Computed values

Crystal; Space group; System; Method; Result; measured
ZrSiTe; P4/nmm; -3% uniaxial strain along [110]; PBE+D3(BJ); "cell parameter a 3.630 Å; c-axis length 9.264 Å; crystal density 6.720 g/cm^3; average distance from each atom to its closest neighbor 2.721 Å; distance from silicon to the closest atom in its first coordination shell 2.532 Å; longest Si–neighbour distance in the first coordination sphere 2.788 Å"; unstrained ZrSiTe (tetragonal, P4/nmm): a = 3.69, c = 9.496 Å (single crystal), density 6.309 g/cm³ (X-ray density from lattice parameters)
V3MnP3; C2/m; -; GGA-PBE; cell volume per atom 12.8 Å3/atom; -